C12H12I4CuN2 in P-1; DFT-LDA (remark: doubtful: it includes the strain energy of another functional's geometry); heat of formation: -0.13 eV/atom